Computed values

A (1 0 0)-oriented surface of NiScSi3 [Cmmm, orthorhombic] (d_slab = 7.6 Å) was studied in DFT (PBEsol), where its density of states within about 0.2 eV of the Fermi level equals 0.493 states/eV per atom.
Within r2SCAN+SOC, a (1 1 0)-oriented surface of Ag2Au3 [I4/mmm, tetragonal] (d_slab = 6.1 Å) (remark: doubtful) is found to have a density of states within about 0.2 eV of the Fermi level of 0.286 states/eV per atom.
Within DFT-LDA, a (10-10)-oriented surface of Al3NiPt2Hf3 [P-62m, hexagonal] (d_slab = 6.1 Å) (remark: doubtful) is found to have a density of states within about 0.2 eV of the Fermi level of 0.862 states/eV per atom.
ZrTiCuS4 [Imma, orthorhombic] was studied in r2SCAN+D3(BJ)-ATM, where its density of states within about 0.4 eV of the Fermi level equals 0.454 states/eV per atom.
Al substituting for Si in FeSi2 [P4/mmm] (1 in 36) was studied in r2SCAN+rVV10+SOC, where its substitution energy equals -0.32 eV.
A (11-20)-oriented surface of AlInAsSb [P3m1, trigonal] (d_slab = 6.5 Å) was studied in HISS+SOC, where its calculated band gap equals 1.35 eV.
Mn2TiO6 [P-31m, trigonal] was studied in DFT (PBEsol) (remark: not the ground state), where its volume equals 9.4 Å³ per atom.
Br substituting for Te in RbK2TeH [P4/mmm] (1 in 8) was studied in r2SCAN meta-GGA (remark: doubtful: the result may have an error that comes from the set-up or the analysis), where its mean distance from the doped site to its 12 nearest neighbours equals 3.753 Å.